DFT results

Formula; Symmetry; Functional; Electronic density of states near the Fermi level (within about 0.2 eV) [states/eV per atom]; Mean Fermi speed [10⁵ m/s]
PtNb; P4/mmm, #123; LDA; 0.566; 6.419